Simulation summary

Compound, Space group, Theory, Bulk modulus [GPa]
ScY2AlN4, No. 82, GGA-PBEsol, 140